First-principles data

According to HSE06, the zinc indium gallium selenide Zn<sub>3</sub>InGaSe<sub>6</sub> (R3, No. 146) has a calculated smallest direct gap of 2.037 eV and a hole mass (harmonic mean over directions) of 0.429 m_e.
At the HSEsol level, the barium scandium bismuth oxide Ba<sub>2</sub>ScBiO<sub>6</sub> (R-3, No. 148) (lattice fixed to that of Pb<sub>2</sub>ScBiO<sub>6</sub>) shows a calculated smallest direct gap of 3.925 eV.
According to DD-r2SCANH, Al<sub>3</sub>N<sub>2</sub>As (Cmc2<sub>1</sub>, No. 36) (under biaxial strain of +0.75% in the (001) plane) has a calculated smallest direct gap of 3.311 eV.
According to HSE06, the strontium calcium copper oxide SrCaCu<sub>4</sub>O<sub>4</sub> (I-4m2, No. 119) (under +4.5% shear between [100] and [001]) (remark: doubtful: the cells may differ in a second way, such as a distortion that only some of them made, so their differences needn't come from the stated change) has a calculated smallest direct gap of 2.994 eV, a hole mass (harmonic mean over directions) of 3.493 m_e, an energy relative to the unstrained cell of 1.812 meV/atom and a shear stress of 1.354 GPa.
At the HSE06+D3 level, Mo<sub>2</sub>W<sub>2</sub>S<sub>7</sub>Te (P3m1, No. 156) ([11-20] axis strained uniaxially by +1.6%) shows a calculated smallest direct gap of 1.460 eV, a hole mass (harmonic mean over directions) of 1.159 m_e, an energy relative to the unstrained cell of 2.742 meV/atom and a uniaxial stress, positive in tension of 3.451 GPa.
According to DD-r2SCANH, MgGaSiN<sub>3</sub> (Cc, No. 9) has a calculated smallest direct gap of 5.816 eV and a median energy of the optical transitions of 10.98 eV.
At the B1WC level, TiSn<sub>3</sub>S<sub>7</sub>Se (R3m, No. 160) ([0001] axis strained uniaxially by -2%) shows a calculated smallest direct gap of 1.343 eV.
At the LDA (VWN) level, SnZr<sub>2</sub>S<sub>3</sub>Se<sub>3</sub> (R3, No. 146) (remark: doubtful: the gap is so narrow that the bands may be crossed or inverted) shows a calculated smallest direct gap of 0.684 eV.
At the SCAN0 level, C11H20N2O3 (P1) (at 2 GPa) shows a calculated smallest direct gap of 7.510 eV.
At the PBE0 level, PbGe<sub>2</sub>Cl<sub>6</sub> (C2/m, No. 12) ([100] axis strained uniaxially by -2%) shows a calculated smallest direct gap of 4.422 eV.
According to r2SCAN+D3(BJ)-ATM, Ba<sub>2</sub>Si<sub>3</sub>O<sub>8</sub> (P2<sub>1</sub>, No. 4) (under biaxial strain of +1.5% in the (001) plane) has a calculated smallest direct gap of 5.185 eV.
At the rVV10 level, C<sub>32</sub>H<sub>34</sub>N<sub>2</sub>O<sub>2</sub>S<sub>2</sub> (P-1, No. 2) (under 3 GPa pressure) shows a calculated smallest direct gap of 0.943 eV.